Calculated properties

We ran r2SCAN+rVV10 with HSE06 band edges on Os(0001) on MgTiO3(10−14) (ilmenite structure) and found that its n-type SBH is 1.38 eV.